Simulation summary

Within ωB97X-D3(BJ), the gas-phase ReF6 + AlH3 ligand-exchange product complex before dissociation into ReHF5 and AlH2F (spin multiplicity 2) is found to have a r_Re–F (bond cleaved in the reaction) of 2.10 angstrom, a Mayer bond order (MBO) of the Re–F bond cleaved during the reaction of 0.44, a r_Al–H (bond cleaved in the reaction) of 3.73 angstrom, a Mayer bond order (MBO) of the Al–H bond cleaved during the reaction of 0.00, a separation of the rhenium and hydrogen atoms between which the reaction forms a bond of 1.61 angstrom and a Mayer bond order of the Re–H bond formed in the reaction of 0.94.